Simulation summary

DFT-r2SCAN predicts that a Ga atom (bonded to 4 O; 3.60 Å from the defect) at interstitial H (charge +1; as a hydroxyl; nearest metals Ga at 2.6 Å, In at 2.8 Å, Ga at 2.9 Å, Zn at 3.0 Å and Zn at 3.4 Å) in InGaZnO$_{4}$ in a low-density amorphous state at 4.75 g/cm³ (remark: not checked against measurements; a learned potential made the glass; without the cell's charged background, about 0.2 eV higher per unit of positive charge; with the core hole its sign may differ) has an initial-state contribution to the Ga 1s binding energy shift from the average over Ga atoms in the defect-free film of 0.15 eV and an initial-state Ga 1s core-level shift (CLS) from the same atom's binding energy in the pristine structure of 0.09 eV.